CoRu3 (space group R-3m, rhombohedral) | AM05 (remark: doubtful) | atomic volume 12 Å3/atom
KMgLaN2 (space group P-4m2, tetragonal), at a pressure of 3 GPa | PBE (remark: doubtful: the gap is so narrow that the bands may be inverted) | harmonic mean of the directional hole effective masses 1.242 m0
MgZn2O3 (space group P3m1), -3% biaxial strain in the (10-10) plane | PBE | unit-cell parameter c 15.27 angstrom | density 4.698 g/cm³ | mean nearest-neighbour (NN) spacing 1.980 angstrom | shortest Zn–neighbor distance in the first coordination shell 1.984 angstrom | longest Zn–X distance (X = first-shell neighbor) 2.008 angstrom | strain perpendicular to the (10-10) plane 3.138 %
MgZnO2 (space group P-6m2), +1.6% uniaxial strain along [0001], other dimensions held | rigid-ion Morse (force field) (remark: without LO-TO splitting) | ω_max(Γ) 606 cm^-1
Ag3CuAu8 (space group C222, orthorhombic) | RPBE | atomic volume 19 Å3/atom
InGaS2, atomically thin sheet | PBE | mean 2D Young's modulus 61.44 N/m
HfZrSi2O8 (space group Cmm2, orthorhombic), using the HfZrTi2O8 cell parameters | PBEsol | computed band gap 2.6 eV
cubic double perovskite barium yttrium niobate, +1.5% (001) biaxial strain, out-of-plane dimension fixed | PET-MAD-S 1.6 (machine-learned potential) | strain energy per atom 6.968 meV/atom | average in-plane stress (σxx + σyy)/2 (tensile > 0) 4.738 GPa
YAlN2 (space group R3m) | PBEsol | CBM effective mass 0.24 m0
SnGe3Br8 (space group P-6m2), -1.5% biaxial strain in the (0001) plane | rev-vdW-DF2 | strain energy per atom 2.461 meV/atom | average in-plane stress (σxx + σyy)/2 (tensile > 0) -0.788 GPa
IrPtCo2Cu2 (space group P3m1), +1% uniaxial strain along [0001] | PBEsol | atomic volume 13 Å3/atom
HgZn4S3Se2 (space group Cm) | TPSS | computed band gap 0.4 eV